Simulation summary

Within HSE06+D3, ordered BCl1.5I1.5 [P-6] (1 GPa) is found to have a lattice parameter a of 6.759 Å, a c lattice constant of 6.626 Å, a density of 3.223 g/cm3 and a mean distance to the closest neighbouring atom of 1.917 Å. Cu2CoSnS4 [Fmm2] (-1% [010] uniaxial strain) was studied in PBEsol, where its magnetic moment per atom equals 0.0 μB per atom. Within PBEsol, Zr4Co4AlSn [C2/m] is found to have a N(E) within ~0.2 eV of E_F of 1.065 states/eV per atom. ZrTiGeSi3 [C2] was studied in PBEsol, where its average volume per atom equals 15 Å3/atom.